C-type Dy₂O₃, substitutional Ag on the Dy site, site 8a, first coordination shell 6 × O, average site–O distance 2.28 Å by DD-RSH-CAM -> d_NN(Ag–O) at q = -1 2.23 angstrom, off-center displacement of Ag (charge state -1) 0.00 angstrom, d_NN(Ag–O) at q = -2 2.47 angstrom, off-center displacement of Ag (charge state -2) 0.07 angstrom